First-principles data

ordered Hf0.5Zr0.5O2 in Pc, Y_Zr center, polar orthorhombic phase, Hf and Zr in alternate (001) planes, charge +1, spin 1, about C1 symmetry, nucleus: Zr with 7 O at 2.08 to 2.19 Å, 2.13 Å from the atom with the most spin by HSE06 (remark: a lower, rearranged state exists; the isotropic part is numerically unsure by about 3 MHz; the isotropic part lacks core polarization) → zirconium-91 principal hyperfine coupling (smallest in magnitude) 7.55 MHz, intermediate-magnitude principal value of the ⁹¹Zr hyperfine tensor 8.26 MHz, A(⁹¹Zr) principal value (largest in magnitude) 8.86 MHz
monoclinic zirconium dioxide, N_O-La_Zr associate, charge +3, spin 1/2, on the O site with 3 Zr at a mean 2.09 Å, about C1 symmetry, nucleus: Zr with 7 O at 2.02 to 2.30 Å and 1 N at 2.58 Å, 2.58 Å from the atom with the most spin by HSE06 (remark: the isotropic part is numerically unsure by about 3 MHz; the isotropic part lacks core polarization) → zirconium-91 principal hyperfine coupling (smallest in magnitude) -9.37 MHz, intermediate-magnitude principal value of the ⁹¹Zr hyperfine tensor -10.6 MHz, A(⁹¹Zr) principal value (largest in magnitude) -14.0 MHz